ludwigite-type Cu₂FeO₂(BO₃) | harmonic phonons (r2SCAN+U, with PBEsol+U's Born charges) | lowest optical phonon frequency at Γ from r2SCAN+U (negative if imaginary): 55 1/cm | average phonon frequency (r2SCAN+U): 440 1/cm | zero-point energy (r2SCAN+U): 81.9 meV per atom | highest lattice vibrational frequency from r2SCAN with a Hubbard U correction: 1356 1/cm | one-dimensional root-mean-square displacement of copper at 0 K from r2SCAN+U: 0.0404 Å | average Cu force constant from r2SCAN with a Hubbard U correction: 209.9 N/m
BaMn₂Si₂O₇ (space group C2/c) | harmonic phonons (r2SCAN+U, with PBEsol+U's Born charges) | lowest optical phonon frequency at Γ from r2SCAN+U (negative if imaginary): 56 1/cm | highest zone-centre mode frequency from r²SCAN+U, neglecting LO–TO splitting: 1011 1/cm | min ωph(q) over cell-doubling q (r2SCAN+U, < 0 if imaginary): 33 1/cm | lowest phonon frequency ω_min in r2SCAN+U (negative if imaginary, otherwise set to 0): 0 1/cm | highest lattice vibrational frequency from r2SCAN with a Hubbard U correction: 1024 1/cm | average phonon frequency (r2SCAN+U): 412 1/cm
NiTi₂(PO₄)₃ (space group R3̄c) | r2SCAN+U, harmonic | lowest optical phonon frequency at Γ from r2SCAN+U (negative if imaginary): -253 1/cm | highest zone-centre mode frequency from r²SCAN+U, neglecting LO–TO splitting: 1080 1/cm | min ωph(q) over cell-doubling q (r2SCAN+U, < 0 if imaginary): -147 1/cm | lowest phonon frequency ω_min in r2SCAN+U (negative if imaginary, otherwise set to 0): -253 1/cm | highest lattice vibrational frequency from r2SCAN with a Hubbard U correction: 1080 1/cm
descloizite (PbZnVO₄(OH)) | r2SCAN+U, harmonic | lowest optical phonon frequency at Γ from r2SCAN+U (negative if imaginary): -33 1/cm | highest zone-centre mode frequency from r²SCAN+U, neglecting LO–TO splitting: 3407 1/cm | min ωph(q) over cell-doubling q (r2SCAN+U, < 0 if imaginary): 20 1/cm | lowest phonon frequency ω_min in r2SCAN+U (negative if imaginary, otherwise set to 0): -33 1/cm | highest lattice vibrational frequency from r2SCAN with a Hubbard U correction: 3429 1/cm
Fe₆Ti₄O₁₅ (iron titanium oxide) (space group P1̄) | harmonic phonons (r2SCAN+U, with PBEsol+U's Born charges) | lowest optical phonon frequency at Γ from r2SCAN+U (negative if imaginary): 45 1/cm | highest zone-centre mode frequency from r²SCAN+U, neglecting LO–TO splitting: 748 1/cm | min ωph(q) over cell-doubling q (r2SCAN+U, < 0 if imaginary): 22 1/cm | ω_max (r2SCAN+U): 749 1/cm | average phonon frequency (r2SCAN+U): 362.2 1/cm | zero-point energy (r2SCAN+U): 67.4 meV per atom
Dy₃CrO₆ (dysprosium chromium oxide) (space group R3̄) | harmonic phonons (r2SCAN+U, with PBEsol+U's Born charges) | lowest optical phonon frequency at Γ from r2SCAN+U (negative if imaginary): 93 1/cm | highest zone-centre mode frequency from r²SCAN+U, neglecting LO–TO splitting: 638 1/cm | min ωph(q) over cell-doubling q (r2SCAN+U, < 0 if imaginary): 62 1/cm | lowest phonon frequency ω_min in r2SCAN+U (negative if imaginary, otherwise set to 0): 0 1/cm | highest lattice vibrational frequency from r2SCAN with a Hubbard U correction: 653 1/cm | average phonon frequency (r2SCAN+U): 332 1/cm
Cu₂NiTeO₆ (space group I2₁2₁2₁) | harmonic phonons (r2SCAN+U, with PBEsol+U's Born charges) | lowest optical phonon frequency at Γ from r2SCAN+U (negative if imaginary): 53 1/cm | highest zone-centre mode frequency from r²SCAN+U, neglecting LO–TO splitting: 740 1/cm | min ωph(q) over cell-doubling q (r2SCAN+U, < 0 if imaginary): -10 1/cm | highest lattice vibrational frequency from r2SCAN with a Hubbard U correction: 749 1/cm
cupromolybdite (Cu₃Mo₂O₉) | harmonic phonons (r2SCAN+U, with PBEsol+U's Born charges) | lowest optical phonon frequency at Γ from r2SCAN+U (negative if imaginary): 23 1/cm | average phonon frequency (r2SCAN+U): 365 1/cm | zero-point energy (r2SCAN+U): 67.9 meV per atom | highest lattice vibrational frequency from r2SCAN with a Hubbard U correction: 1009 1/cm | average Cu force constant from r2SCAN with a Hubbard U correction: 201.1 N/m | phonon band centre of Cu (r2SCAN with a Hubbard U correction): 200 1/cm